{"compound": "reaction Ru(C6H6)* → Ru(cyclo[CCHCHCHCHCH])* + H* on Ru(0001)", "method": "optB88-vdW//rev-vdW-DF2", "remark": "the same calculation in rev-vdW-DF2 missed its lab check", "reaction barrier measured from the adsorbed reactant [eV]": 1.27}
{"compound": "dissociation of adsorbed CCO into adsorbed C2 and O on O-precovered Mo(110) (10.7 O atoms per nm²)", "system": "1.12 nm² cell", "method": "RPBE//rev-vdW-DF2", "remark": "the layer has a lower arrangement that the search missed; the barrier may be too high, as the path starts above the reactants' lowest state; the layer rearranges into a higher form than its reference, and a lower one may exist", "reaction barrier measured from the adsorbed reactant [eV]": 2.90, "transition-state destabilisation relative to the clean surface, both energies referenced to the gas (positive = less stable) [eV]": 2.25}
{"compound": "the reaction CNH2* → CNH* + H* on Si-terminated NiSi2(111)", "method": "r2SCAN+rVV10//rev-vdW-DF2", "remark": "the same calculation in rev-vdW-DF2 missed its lab check", "reaction barrier measured from the adsorbed reactant [eV]": 0.74}
{"compound": "AlH2_ads → AlH_ads + H_ads on aluminum-terminated theta-phase CuAl2(001)", "method": "rev-vdW-DF2", "remark": "this method missed its lab check; the saddle is mainly another motion than the bond's breaking", "reaction barrier measured from the adsorbed reactant [eV]": 0.48}
{"compound": "cleavage of hydrogen from surface-bound SiHF2, with SiF2 and H both staying adsorbed, on Mo3Si(110) terminated by silicon", "method": "optB88-vdW//rev-vdW-DF2", "remark": "the same calculation in rev-vdW-DF2 missed its lab check", "reaction barrier measured from the adsorbed reactant [eV]": 0.38}
{"compound": "surface reaction CH3_ads → CH2_ads + H_ads on NiSi(010) terminated by both Ni and Si atoms (axis convention b < a < c)", "method": "r2SCAN+rVV10//rev-vdW-DF2", "remark": "the same calculation in rev-vdW-DF2 missed its lab check", "reaction barrier measured from the adsorbed reactant [eV]": 1.55}
{"compound": "hydrogen transfer from adsorbed Ta(NH2) to the N-terminated ε-TaN(10-11) surface to form adsorbed Ta(NH)", "method": "optB88-vdW//rev-vdW-DF2", "remark": "the same calculation in rev-vdW-DF2 missed its lab check", "reaction barrier measured from the adsorbed reactant [eV]": 0.96}
{"compound": "H loss from adsorbed Mo(NH3)F5 to give Mo(NH2)F5* and H* on β-Mo2N(001) with Mo/N termination", "method": "r2SCAN+rVV10//rev-vdW-DF2", "remark": "the same calculation in rev-vdW-DF2 missed its lab check", "reaction barrier measured from the adsorbed reactant [eV]": 1.33}
{"compound": "C2H6* → C2H5* + H* on Al/Co-terminated CoAl(110)", "method": "optB88-vdW//rev-vdW-DF2", "remark": "the same calculation in rev-vdW-DF2 missed its lab check", "reaction barrier measured from the adsorbed reactant [eV]": 0.69, "TS energy vs. gas-phase reactant [eV]": 0.42}
{"compound": "reaction (Cp)* → cyclo[CCHCHCHCH]* + H* on Ni-terminated δ-Ni2Si(100) (axes b < a < c)", "method": "optB88-vdW//rev-vdW-DF2", "remark": "the same calculation in rev-vdW-DF2 missed its lab check", "reaction barrier measured from the adsorbed reactant [eV]": 1.11}
{"compound": "dissociation step *cyclo[C(CH2CH3)(SiCl)CHCHCHCH] → *C5H4Et + *SiCl on RuSi(110) (CsCl prototype, Ru/Si-terminated)", "method": "RPBE//rev-vdW-DF2", "reaction barrier measured from the adsorbed reactant [eV]": 0.61}
{"compound": "CH2CCO* → CH2C* + CO* on Rh(111)", "method": "r2SCAN+rVV10//rev-vdW-DF2", "remark": "the same calculation in rev-vdW-DF2 missed its lab check; the slab's lower magnetic state isn't used", "reaction barrier measured from the adsorbed reactant [eV]": 0.10, "TS energy vs. gas-phase reactant [eV]": -3.34}
{"compound": "the reaction CH3C(O)CHCCHCH* → CH3C(O)CHCCHC* + H* on Ir(111)", "method": "r2SCAN+rVV10//rev-vdW-DF2", "remark": "the same calculation in rev-vdW-DF2 missed its lab check", "reaction barrier measured from the adsorbed reactant [eV]": 0.50}
{"compound": "Al(CH3)(a) → Al(a) + CH3(a) on the (110) face of RhAl exposing both Al and Rh", "method": "RPBE//rev-vdW-DF2", "reaction barrier measured from the adsorbed reactant [eV]": 1.79}
{"compound": "CH2NH* fragmentation step giving CH2* + NH* on a CoSi(100) slab with an Co/Si mixed termination", "method": "optB88-vdW//rev-vdW-DF2", "remark": "the same calculation in rev-vdW-DF2 missed its lab check", "reaction barrier measured from the adsorbed reactant [eV]": 1.38, "TS energy vs. gas-phase reactant [eV]": -0.54}
{"compound": "reaction Ti(C6H6)* → Ti* + C6H6* on Al-terminated γ-TiAl(110)", "method": "optB88-vdW//rev-vdW-DF2", "remark": "the same calculation in rev-vdW-DF2 missed its lab check", "reaction barrier measured from the adsorbed reactant [eV]": 2.25}
{"compound": "reaction Ni(EtCp)2* → Ni(EtCp)* + (EtCp)* on Al/Ni-terminated NiAl(110)", "method": "optB88-vdW//rev-vdW-DF2", "remark": "the same calculation in rev-vdW-DF2 missed its lab check; the saddle is mainly another motion than the bond's breaking", "reaction barrier measured from the adsorbed reactant [eV]": 0.78, "TS energy vs. gas-phase reactant [eV]": -0.36}
{"compound": "cleavage of fluorine from surface-bound AlH(CH3)F, with AlH(CH3) and F both staying adsorbed, on RuAl(100) terminated by aluminum", "method": "r2SCAN+rVV10//rev-vdW-DF2", "remark": "the same calculation in rev-vdW-DF2 missed its lab check", "reaction barrier measured from the adsorbed reactant [eV]": 1.26, "TS energy vs. gas-phase reactant [eV]": -1.38}
{"compound": "the reaction Rh(Me-amd)(CO)2* → Rh(Me-amd)(CO)* + CO* on Si-terminated MnP-type RhSi(011) (axes b < a < c)", "system": "Me-amd: N,N'-dimethylacetamidinate", "method": "RPBE//rev-vdW-DF2", "remark": "the saddle has no imaginary mode on a rigid slab", "reaction barrier measured from the adsorbed reactant [eV]": 0.78, "TS energy vs. gas-phase reactant [eV]": -0.84}
{"compound": "the reaction CH3N(C)CH2CN(CH)CH3* → CH3N(C)CH2CNCH3* + CH* on Ni(111)", "method": "rev-vdW-DF2", "remark": "this method missed its lab check", "reaction barrier measured from the adsorbed reactant [eV]": 0.45}
{"compound": "cleavage of fluorine from surface-bound NbF2, with NbF and F both staying adsorbed, on NbSi2(10-12) terminated by silicon", "method": "rev-vdW-DF2", "remark": "this method missed its lab check; the surface itself rearranges; the saddle has no imaginary mode on a rigid slab", "reaction barrier measured from the adsorbed reactant [eV]": 0.47}
{"compound": "surface reaction Al(CH3CH(CH2)CH3)I(ads) → Al(CH3CH(CH2)CH3)(ads) + I(ads) on Al3Ti(110) with Al termination", "method": "RPBE//rev-vdW-DF2", "reaction barrier measured from the adsorbed reactant [eV]": 0.10}
{"compound": "the reaction cyclo[CH2CH2CH2CH2CH2CH2CH2CH2]* → cyclo[CH2CH2CH2CH2CH2CH2CH2CH]* + H* on Si-terminated IrSi(011) (axes b < a < c)", "method": "rev-vdW-DF2", "remark": "this method missed its lab check", "reaction barrier measured from the adsorbed reactant [eV]": 1.01, "TS energy vs. gas-phase reactant [eV]": 0.38}
{"compound": "surface reaction HCN(ad) → CH(ad) + N(ad) on the Si termination of tetragonal MoSi2(112) in the presence of preadsorbed Si (16.9 atoms per nm²)", "system": "1.24 nm² cell", "method": "optB88-vdW//rev-vdW-DF2", "remark": "the same calculation in rev-vdW-DF2 missed its lab check on clean surfaces' barriers; the surface itself rearranges; the layer rearranges into a lower form than its reference; the layer has a lower arrangement that the search missed; the barrier may be too high, as the path starts above the reactants' lowest state; counts from the reactant's rearranged layer; the top may be too high, as its layer is in a higher form than the reactant's", "reaction barrier measured from the adsorbed reactant [eV]": 1.15, "E_a,rev (from separately adsorbed products) [eV]": 1.59}